SrSb2S4 (space group Cmcm) | r²SCAN+rVV10 | strontium electric field gradient (Vzz) 5.12 ×10²¹ V/m² | Sr-site field-gradient asymmetry parameter 0.21 | absolute value of the nuclear quadrupole coupling constant of strontium 37.8 MHz | frequency of the uppermost Sr NQR line 6.27 MHz | antimony electric field gradient (Vzz) -4.17 ×10²¹ V/m² | Sb-site field-gradient asymmetry parameter 0.17
CaZn2(O2)(PO4)2 (space group Pbcn) | r²SCAN | calcium electric field gradient (Vzz) 3.08 ×10²¹ V/m² | Ca-site field-gradient asymmetry parameter 0.74 | absolute value of the nuclear quadrupole coupling constant of calcium 3.04 MHz | frequency of the uppermost Ca NQR line 0.613 MHz | zinc electric field gradient (Vzz) -3.37 ×10²¹ V/m² | Zn-site field-gradient asymmetry parameter 0.67
Ta2RhB2 (space group P4/mbm) | r²SCAN | boron electric field gradient (Vzz) -0.29 ×10²¹ V/m² | B-site field-gradient asymmetry parameter 0.26 | absolute value of the nuclear quadrupole coupling constant of boron 0.281 MHz | frequency of the uppermost B NQR line 0.142 MHz
YMg7Ag5 (space group Imm2) | r²SCAN | yttrium electric field gradient (Vzz) 0.54 ×10²¹ V/m² | Y-site field-gradient asymmetry parameter 0.65
EuNiAl4Si2 (space group P4/mmm) | r²SCAN | silicon electric field gradient (Vzz) 1.58 ×10²¹ V/m² | Si-site field-gradient asymmetry parameter 0.00
Sr2ScGaSe5 (space group Cmc21) | r²SCAN+rVV10 | scandium electric field gradient (Vzz) 0.82 ×10²¹ V/m² | Sc-site field-gradient asymmetry parameter 0.51 | absolute value of the nuclear quadrupole coupling constant of scandium 4.34 MHz | frequency of the uppermost Sc NQR line 0.905 MHz | gallium electric field gradient (Vzz) -4.52 ×10²¹ V/m² | Ga-site field-gradient asymmetry parameter 0.74
CsRbTiSe2S (space group C2/m) | r²SCAN+rVV10 | sulfur electric field gradient (Vzz) 2.63 ×10²¹ V/m² | S-site field-gradient asymmetry parameter 0.46 | absolute value of the nuclear quadrupole coupling constant of sulfur 4.42 MHz | frequency of the uppermost S NQR line 2.28 MHz
C14H18CuN4O14 (space group P-1) | r²SCAN+rVV10 | copper electric field gradient (Vzz) -16.3 ×10²¹ V/m² | Cu-site field-gradient asymmetry parameter 0.35 | absolute value of the nuclear quadrupole coupling constant of copper 86.6 MHz | frequency of the uppermost Cu NQR line 44.2 MHz
Cu3GeSe2S2 (space group C2) | r²SCAN | sulfur electric field gradient (Vzz) 12.0 ×10²¹ V/m² | S-site field-gradient asymmetry parameter 0.08 | absolute value of the nuclear quadrupole coupling constant of sulfur 20.2 MHz | frequency of the uppermost S NQR line 10.1 MHz
C14H11IN2S (space group P-1) | r²SCAN+rVV10 | sulfur electric field gradient (Vzz) -26.7 ×10²¹ V/m² | S-site field-gradient asymmetry parameter 0.64 | absolute value of the nuclear quadrupole coupling constant of sulfur 44.8 MHz | frequency of the uppermost S NQR line 23.9 MHz | iodine electric field gradient (Vzz) 111 ×10²¹ V/m² | I-site field-gradient asymmetry parameter 0.04
Sr2NiSb2 (space group C2/m) | r²SCAN+rVV10 | nickel electric field gradient (Vzz) 1.39 ×10²¹ V/m² | Ni-site field-gradient asymmetry parameter 0.34 | absolute value of the nuclear quadrupole coupling constant of nickel 5.43 MHz | frequency of the uppermost Ni NQR line 2.77 MHz
InRh3O6 (space group Cmmm) | r²SCAN | indium electric field gradient (Vzz) 17.0 ×10²¹ V/m² | In-site field-gradient asymmetry parameter 0.24 | absolute value of the nuclear quadrupole coupling constant of indium 317 MHz | frequency of the uppermost In NQR line 52.5 MHz
Cs3Rb2NpO6 (space group C2/m) | r²SCAN | rubidium electric field gradient (Vzz) 9.42 ×10²¹ V/m² | Rb-site field-gradient asymmetry parameter 0.10 | absolute value of the nuclear quadrupole coupling constant of rubidium 30.4 MHz | frequency of the uppermost Rb NQR line 15.2 MHz | neptunium electric field gradient (Vzz) -6.09 ×10²¹ V/m² | Np-site field-gradient asymmetry parameter 0.39
Y6BiS4 (space group Cmcm) | r²SCAN | bismuth electric field gradient (Vzz) -34.5 ×10²¹ V/m² | Bi-site field-gradient asymmetry parameter 0.58 | absolute value of the nuclear quadrupole coupling constant of bismuth 352 MHz | frequency of the uppermost Bi NQR line 57.0 MHz
CaLa2ZnN (space group P4/mmm) | r²SCAN+rVV10 | calcium electric field gradient (Vzz) -7.86 ×10²¹ V/m² | Ca-site field-gradient asymmetry parameter 0.00 | absolute value of the nuclear quadrupole coupling constant of calcium 7.75 MHz | frequency of the uppermost Ca NQR line 1.66 MHz | lanthanum electric field gradient (Vzz) -30.5 ×10²¹ V/m² | La-site field-gradient asymmetry parameter 0.25
LaAg6Sn6 (space group Immm) | r²SCAN | lanthanum electric field gradient (Vzz) 2.06 ×10²¹ V/m² | La-site field-gradient asymmetry parameter 0.60 | absolute value of the nuclear quadrupole coupling constant of lanthanum 10.2 MHz | frequency of the uppermost La NQR line 2.11 MHz
PbLaO2(NO3) (space group Cm) | r²SCAN+rVV10 | lead electric field gradient (Vzz) 13.0 ×10²¹ V/m² | Pb-site field-gradient asymmetry parameter 0.58 | lanthanum electric field gradient (Vzz) 15.5 ×10²¹ V/m² | La-site field-gradient asymmetry parameter 0.46 | absolute value of the nuclear quadrupole coupling constant of lanthanum 77.3 MHz | frequency of the uppermost La NQR line 16.2 MHz
AlTa3(PO4)6 (space group R3) | r²SCAN | aluminum electric field gradient (Vzz) 0.063 ×10²¹ V/m² | Al-site field-gradient asymmetry parameter 0.00 | absolute value of the nuclear quadrupole coupling constant of aluminum 0.224 MHz | frequency of the uppermost Al NQR line 0.067 MHz
BiTeS (space group C2/m) | r²SCAN+rVV10 | sulfur electric field gradient (Vzz) 6.86 ×10²¹ V/m² | S-site field-gradient asymmetry parameter 0.47 | absolute value of the nuclear quadrupole coupling constant of sulfur 11.5 MHz | frequency of the uppermost S NQR line 5.97 MHz
Ta6FeAl (space group Pm-3) | r²SCAN | tantalum electric field gradient (Vzz) 25.1 ×10²¹ V/m² | Ta-site field-gradient asymmetry parameter 0.55 | absolute value of the nuclear quadrupole coupling constant of tantalum 1925 MHz | frequency of the uppermost Ta NQR line 399 MHz | iron electric field gradient (Vzz) 0.00 ×10²¹ V/m² | aluminum electric field gradient (Vzz) 0.00 ×10²¹ V/m²
K2TlCuCl4 (space group Cmcm) | r²SCAN+rVV10 | potassium electric field gradient (Vzz) 1.15 ×10²¹ V/m² | K-site field-gradient asymmetry parameter 0.86 | absolute value of the nuclear quadrupole coupling constant of potassium 1.67 MHz | frequency of the uppermost K NQR line 0.934 MHz | thallium electric field gradient (Vzz) 2.47 ×10²¹ V/m² | Tl-site field-gradient asymmetry parameter 0.37
CsHI3 (space group P-1) | r²SCAN+rVV10 | cesium electric field gradient (Vzz) -2.70 ×10²¹ V/m² | Cs-site field-gradient asymmetry parameter 0.50 | absolute value of the nuclear quadrupole coupling constant of cesium 0.224 MHz | frequency of the uppermost Cs NQR line 0.047 MHz | hydrogen electric field gradient (Vzz) 0.67 ×10²¹ V/m² | H-site field-gradient asymmetry parameter 0.06
Tl3ScSb2Te6 (space group C2/m) | r²SCAN+rVV10 | scandium electric field gradient (Vzz) 0.38 ×10²¹ V/m² | Sc-site field-gradient asymmetry parameter 0.15 | absolute value of the nuclear quadrupole coupling constant of scandium 2.03 MHz | frequency of the uppermost Sc NQR line 0.434 MHz | antimony electric field gradient (Vzz) -1.96 ×10²¹ V/m² | Sb-site field-gradient asymmetry parameter 0.05
Sc3RuGa3Si2 (space group P-62m) | r²SCAN | silicon electric field gradient (Vzz) -2.62 ×10²¹ V/m² | Si-site field-gradient asymmetry parameter 0.00